Calculated properties

With LDA, we obtain for CoIrV (P63/mmc, No. 194) an E_f of -0.46 eV/atom.

Calculations on delafossite PdCoO2 (R-3m) (+2.4% biaxial strain in the (0001) plane) with r2SCAN yield a V/N of 10.6 Å3/atom.

With PBEsol, we obtain for Ti2HfN2 (Immm, No. 71) a V/N of 12.1 Å3/atom.

With PBEsol, we obtain for GaMn2Si (Cmmm, No. 65) a V/N of 11.9 Å3/atom.

Calculations on TaTi5Sb2 (P-4m2, No. 115) with LDA yield a mean density of states in a window of roughly ±0.2 eV centred on E_F of 1.542 states/eV per atom.

Calculations on Bi2Ti4Sb5As (Amm2, No. 38) (-1.2% (010) biaxial strain) with PBEsol yield a V/N of 20.7 Å3/atom.

With DD-RSH-CAM, we obtain for CaZn3SeTe3 (R3m) (at 2 GPa) a computed E_g of 2.91 eV.

Calculations on AlAgRu4Mo2 (R-3m, No. 166) with vdW-DF-cx yield a V/N of 14.3 Å3/atom.

Calculations on CoTa2 (I4/mcm, No. 140) with r2SCAN yield a lowest zone-center optical phonon frequency (negative if imaginary) of 90.03 1/cm.

With r2SCAN, we obtain for Mg2CdZnS4 (Amm2) a lowest zone-center optical phonon frequency (negative if imaginary) of 51.17 1/cm, an average electronic part of the relative permittivity of 4.542 and a directionally averaged long-wavelength refractive index of 2.131.

Calculations on Ag8TeF6 (R-3, No. 148) with SevenNet-0 (machine-learned potential) yield an elastic constant C44 of 15.46 GPa, a Poisson's ratio (Voigt–Reuss–Hill average) of 0.393, a longitudinal sound velocity v_l (polycrystalline) of 3.099 km s⁻¹, an aggregate shear-wave velocity V_S of 1.301 km s⁻¹ and a Debye temperature Θ_D from the average sound velocity of 172.9 K.

Calculations on TiW2RuN2 (Imm2) with r2SCAN yield an electron-phonon coupling constant λ of 0.369 and an average distance an electron travels between collisions at 300 K of 4.146 nm.

With PBEsol, we obtain for Mg2Bi2S4BrCl (Cm) a V/N of 22.7 Å3/atom.

Calculations on Cr2Ta3 (R-3m, No. 166) with PBEsol yield an elastic constant C33 of 282.4 GPa, an elastic constant C44 of 102.8 GPa, a Poisson's ratio (Voigt–Reuss–Hill average) of 0.365, a longitudinal sound velocity v_l (polycrystalline) of 4.710 km s⁻¹, an aggregate shear-wave velocity V_S of 2.169 km s⁻¹ and a Debye temperature Θ_D from the average sound velocity of 294.7 K.

With MACE-MPA-0 (machine-learned potential), we obtain for CdPdMgBa (Cm, No. 8) an ω_max(Γ) of the simulation cell of 232.2 1/cm.

With vdW-DF2, we obtain for W2S3Te (P3m1) (+2% uniaxial strain along [11-20]) a strain energy of 4.047 meV per atom and a uniaxial stress σ (positive in tension) of 2.761 GPa.

Calculations on Ni2CaGe2 (I4/mmm, No. 139) with HSE06 (remark: doubtful: it includes the strain energy of another functional's geometry) yield an E_f of -0.52 eV/atom.

Calculations on Al4InAs2Sb3 (Cm, No. 8) with rev-vdW-DF2 yield a harmonic average of the effective mass of holes over crystal directions of 0.156 m_0.

Calculations on GaIn2N3 (P-3m1, No. 164) with r2SCAN yield an a-axis length of 3.196 Å, a c of 7.856 Å, a theoretical density of 8.159 g/cc, an average distance from each atom to its closest neighbor of 2.239 Å, a minimum distance from N to its nearest neighbors of 2.182 Å and a longest N–X distance (X = first-shell neighbor) of 2.313 Å.

Calculations on TaV2Mo3 (Cmmm) with PBEsol yield a V/N of 14.8 Å3/atom.

Calculations on Cu5Cr (Cmmm, No. 65) with PBEsol+SOC yield a mean density of states in a window of roughly ±0.4 eV centred on E_F of 0.466 states/eV per atom, a largest local spin magnetic moment μ_spin of 3.209 μ_B and a magnitude of the largest atomic orbital magnetic moment of 0.017 μ_B.

Calculations on AlY2InN4 (I-4, No. 82) with PBEsol yield an elastic constant C33 of 146.4 GPa, an elastic constant C44 of 70.44 GPa, a Poisson's ratio (Voigt–Reuss–Hill average) of 0.373, a longitudinal sound velocity v_l (polycrystalline) of 6.028 km s⁻¹, an aggregate shear-wave velocity V_S of 2.715 km s⁻¹ and a Debye temperature Θ_D from the average sound velocity of 368.7 K.

With r2SCAN, we obtain for TlRb2AsO4 (Imm2, No. 44) (remark: doubtful) a conduction-band effective mass of 0.74 m_0.

Calculations on Cu2La4O (I4/mmm, No. 139) with HSE06 yield a V/N of 25.8 Å3/atom.

With r2SCAN+SOC, we obtain for ZnRh2Ta (Pmmm, No. 47) a V/N of 14.6 Å3/atom.

Calculations on Cu4Pd (I4/m, No. 87) with r2SCAN yield a lowest zone-center optical phonon frequency (negative if imaginary) of 144.3 1/cm.

Calculations on SrAgZn2Si2 (P-3m1) with HSE06 (remark: doubtful: the cell is unstable against strain in DFT) yield an elastic constant C11 of 131.5 GPa, an elastic constant C12 of 56.29 GPa, an elastic constant C13 of 38.01 GPa, an elastic constant C33 of 68.84 GPa and an elastic constant C44 of -13.73 GPa.

Calculations on NiSrF6 (R-3m, No. 166) (-3% (11-20) biaxial strain) with PBE0 yield a computed E_g of 4.54 eV.

With HISS, we obtain for Al7Ir (Cmmm, No. 65) a computed E_g of 0.00 eV.

Calculations on ZnLiNaO2 (P3m1, No. 156) with PBEsol yield an E_f of -1.58 eV/atom.

With PET-OMat-S (machine-learned potential), we obtain for Pt3Ge (Pm-3m, No. 221) (same cell size and shape as Ni3Ge) (remark: without LO-TO splitting) a highest optical phonon frequency at Γ of 351 1/cm.

Calculations on Ga2O3 (gallium sesquioxide) (P63/mmc, No. 194) with r2SCAN+D3(BJ)-ATM yield a relative energy vs. the C2/m polymorph of 79.95 meV per atom.